At the r2SCAN+rVV10 level, AcBi<sub>2</sub> (C2/m) shows a shear modulus G of 22 GPa and a Young's modulus E of 57 GPa.

At the r2SCAN+rVV10 level, WO2 (R3m) shows a shear modulus G of 71 GPa and a Young's modulus E of 178 GPa.

According to r²SCAN, FeN (P6<sub>3</sub>mc) has a shear modulus G of 58 GPa and a Young's modulus E of 156 GPa.

According to r2SCAN+rVV10, AlP<sub>3</sub>Si (Pnma) has a shear modulus G of 55 GPa and a Young's modulus E of 134 GPa.

According to r2SCAN+U, Mn<sub>3</sub>O<sub>16</sub>Pb<sub>9</sub> (P-4n2) has a shear modulus G of 15 GPa and a Young's modulus E of 42 GPa.

At the r²SCAN level, L12 AuCu<sub>3</sub> (Pm-3m) shows a shear modulus G of 53 GPa and a Young's modulus E of 142 GPa. As measured, AuCu3 (fcc, Fm-3m) has a Young's modulus of 114.74 GPa (polycrystal).

At the r²SCAN level, BaO<sub>3</sub>Zn<sub>2</sub> (Immm) shows a shear modulus G of 56 GPa and a Young's modulus E of 146 GPa.

At the r2SCAN+rVV10 level, Ag<sub>2</sub>Ba<sub>3</sub>Li<sub>2</sub>NaPo<sub>2</sub>Te<sub>6</sub> (Cmm2) shows a shear modulus G of 17 GPa and a Young's modulus E of 45 GPa.